| Crystal | Space group | System | Functional | Remark | Result |
|---|---|---|---|---|---|
| Ruddlesden-Popper Sr2ZrO4 | I4/mmm | at 4 GPa | PET-OMat-S (machine-learned potential) | - | elastic stiffness coefficient c44 63.56 GPa; isotropic Poisson ratio (VRH) 0.272; longitudinal sound speed in the polycrystalline material 6.732 km/s; shear sound speed (polycrystalline) 3.766 km/s; elastic Debye temperature θD 502.8 K |
| rhombohedral NiAg | R-3m | - | DFT-PBEsol | doubtful: it includes the strain energy of another functional's geometry | E_form 0.3 eV per atom |
| hexagonal TlGaBiI | P63mc | - | DFT-PBEsol | - | E_form 0.0 eV per atom |
| GeSiO4 | P-6m2 | - | PW91 | - | CBM effective mass 0.54 m_0 |